Simulation summary

r2SCAN with HSE06 band edges run on tetragonal perovskite barium metatitanate, C dopant on an O site (C(O)), at the 2c position, 2 × Ti at ⟨d⟩ = 1.99 Å, under the growth limit most favourable to the dopant (Δμ_C = 0 eV, Δμ_O = -4.55 eV, zero = pure element) (remark: the perfect host is probably unstable at 0 K; not checked against measurements) finished: formation energy with Fermi level at valence band top (charge +5) = -8.04 eV, formation energy with Fermi level at valence band top (charge +2) = -1.53 eV, formation energy with Fermi level at valence band top (charge +1) = 0.81 eV
transition-state theory with Eckart tunneling on PBE0-D3(BJ)//ωB97X-D3(BJ) run on metathesis reaction MoH3Cl + SiH4 → MoH4 + SiH3Cl in the gas phase (remark: not checked against measurements) finished: log10 of the rate constant in cm³ molecule⁻¹ s⁻¹ (100 °C, high-pressure limit) = -20.8, log10 of the rate constant in cm³ molecule⁻¹ s⁻¹ (200 °C, high-pressure limit) = -19.0, log10 of the rate constant in cm³ molecule⁻¹ s⁻¹ (300 °C, high-pressure limit) = -17.8, log10 of the rate constant in cm³ molecule⁻¹ s⁻¹ (400 °C, high-pressure limit) = -16.9